Calculated properties

r²SCAN ΔSCF on HSE06 geometries run on Al2O3-covered Si(001), O atom (bonded to 3 Al at 1.73 to 2.03 Å; 3.3 Å from the defect's centre; 2.5 Å into the amorphous Al2O3 from the interface) at a Si dangling bond (backed by two Si and one O) (charge -1; 0.6 Å into the Si from the interface) in a stack (remark: atoms' shifts narrowly missed their lab check; one small model of the interface) finished: core-level O 1s binding-energy shift (relative to the mean line inside the amorphous Al2O3 without the defect) = -1.51 eV
LC-ωPBE-D3(BJ)/SMD//B3LYP-D4 run on Hf(OH)3-NHHf(OH)3 + H2O2 reaction (aq, Hf–N cleavage, O–O retained, cluster model of oxidized Hf nitride surface), 3 further explicit waters, etchant at 1 mol/L, a path on which the metal first binds the new group (remark: this method missed its lab check; includes the metal's uptake of water; the metal may hold too few waters; forms with a further bridge, which can be much lower, were left out) finished: Gibbs energy of the first transition state relative to the separated reactants (Hf-O forms, 25 °C) = -143.1 kJ/mol, Gibbs energy of the second intermediate relative to the separated reactants (with the bond whole and a new group other than water on the metal, 25 °C) = -188.3 kJ/mol, Gibbs energy of the third intermediate relative to the separated reactants (with the bond whole and a new group other than water on the metal, 25 °C) = -187.7 kJ/mol, Gibbs energy of the fourth transition state relative to the separated reactants (Hf-N breaks, 25 °C) = -117.0 kJ/mol
RPBE//rev-vdW-DF2 run on reaction Ru(EtCp)(dmpd)* + H* → Ru(dmpd)* + EtCpH* on Ru(10-11), EtCpH: 1-ethylcyclopentadiene, dmpd: 2,4-dimethylpentadienyl (remark: this method puts whole depositions too far uphill) finished: reaction energy (each species adsorbed separately) = -1.86 eV
optB86b-vdW on r²SCAN geometries run on VN [P-6m2], Nb migration by the vacancy mechanism, on V's site, paired with a vacancy of V, rich limits set by the pure elements or spontaneous vacancies, ignoring other compounds (remark: the same calculation in r2SCAN missed its lab check; diffusion in real samples may be far faster) finished: activation energy of diffusion with equilibrium vacancies (V-rich) = 7.07 eV, activation energy of diffusion with equilibrium vacancies (N-rich) = 4.34 eV
PBEsol ΔSCF on r²SCAN+rVV10 geometries run on GaN(10-10) with one NH2 adsorbed at each top-layer Ga site and one H at each top-layer N site, surface Ga atom (bonded to 3 N, and to S of the adsorbate; 1.8 Å below the adsorbate-free surface's top heavy atom) beside the adsorbed product of the step NH2* + H2S → SH* + NH3, coverage 1.01 per nm² (remark: its lab check passed, but had no case like this; the product may have lower forms) finished: core-level Ga 2p3/2 binding-energy shift (relative to the substrate's own line) = 0.29 eV
BEEF-vdW on rev-vdW-DF2 geometries run on bare rutile GeO2(110), ordered monolayer of the thiol C10H5F17S (R-SH → RS* + H*, R = 1H,1H,2H,2H-perfluorodecyl, H* on a surface anion), 3.74 molecules per nm², 2 per cell (remark: not checked against measurements; sensitive to the slab's thickness) finished: reaction energy per molecule (from the uncoated surface and the gas, negative if favourable) = -1.60 eV
HSE06 on r²SCAN geometries run on amorphous phase of In-Ga-Zn-O with 2:1:1 cation stoichiometry, O atom (neighbours Ga at 1.98 Å (which has 3 O), In at 2.17 Å (5 O), Zn at 2.17 Å (3 O), In at 2.21 Å (6 O); 2.8 Å from the defect) at an O vacancy with one H 3.4 Å away (charge 0; as H on metal; the missing O was bonded to 3 In and 1 Zn; the metals nearest to the vacant site are Ga at 1.7 Å, In at 1.8 Å, In at 2.3 Å, Zn at 2.9 Å and In at 3.6 Å) (remark: not checked against measurements; a learned potential made the glass; this form is never the stable one in HSE06) finished: isotropic ¹⁷O hyperfine coupling = -80.0 MHz, principal ¹⁷O hyperfine value (smallest in size) = -68.0 MHz, principal ¹⁷O hyperfine value (middle in size) = -68.0 MHz, principal ¹⁷O hyperfine value (largest in size) = -103 MHz
r²SCAN ΔSCF run on amorphous InGaO_x (In/Ga = 1/2), O atom (of a hydroxyl; neighbours Ga at 1.97 Å (which has 4 O), In at 2.21 Å (6 O), In at 2.42 Å (6 O); H at 0.995 Å; 1.0 Å from the defect) at interstitial H (charge +1; as a hydroxyl; nearest metals Ga at 2.3 Å, In at 2.6 Å, In at 2.6 Å, Ga at 2.7 Å and Ga at 2.7 Å) (remark: a learned potential made the glass; without the cell's charged background, about 0.2 eV higher per unit of positive charge) finished: core-level O 1s binding-energy shift (relative to its element's mean in the defect-free film) = 1.26 eV
r²SCAN ΔSCF on r²SCAN+rVV10 geometries run on amorphous SiO2 surface at a coverage of 4.1 F atoms per nm², N atom (bonded to 2 H and C, and to Si of the surface; donating an H bond to O) of intact adsorbed (3-aminopropyl)triethoxysilane, coverage 0.69 per nm² (remark: not checked against measurements; one small patch, and a learned potential made the glass; the surface is metastable, as it has a lower form) finished: core-level N 1s binding-energy shift (relative to N bonded to 2 H and C in gaseous APTES) = 1.70 eV, initial-state part of the N 1s shift (relative to N bonded to 2 H and C in gaseous APTES) = 2.94 eV, final-state (screening) part of the N 1s shift (relative to N bonded to 2 H and C in gaseous APTES) = -1.24 eV
HSE06 on r²SCAN geometries run on GaAlAs2 (P-4m2) with Zn on 12.5% of the Ga sites (1.4×10²¹ cm⁻³), ordered alloy, periodic array of neutral dopants, at the undoped r2SCAN lattice, no spin-orbit coupling (remark: this method missed its lab check) finished: calculated change in the band gap (undoped host with as many holes in jellium) = -0.009 eV, rise of the absorption edge (undoped host with as many holes in jellium) = 0.376 eV, optical effective mass (undoped host with as many holes in jellium) = 0.494 m_e, unscreened plasma energy (undoped host with as many holes in jellium) = 1.95 eV
RPBE//rev-vdW-DF2 run on COOH adsorbed on Rh(111) precovered with 1.9 (Cp) per nm², 1.57 nm² cell (remark: the same calculation in rev-vdW-DF2 missed its lab check on clean surfaces; the clean surface's cell may differ in width) finished: change in adsorption energy from the clean surface (positive if weaker) = 0.18 eV
r²SCAN with HSE06 band edges run on GaAl7N8 [Cm], interstitial Pd, an ordered alloy, in the growth that favours it most, with chemical potentials relative to the elements of -1.05 eV for Pd (remark: a lower state may be missing; an unsure finite-size correction; not checked against measurements) finished: formation energy with Fermi level at valence band top (charge +4) = 4.08 eV, formation energy with Fermi level at valence band top (charge +3) = 4.13 eV, formation energy with Fermi level at valence band top (charge +2) = 4.61 eV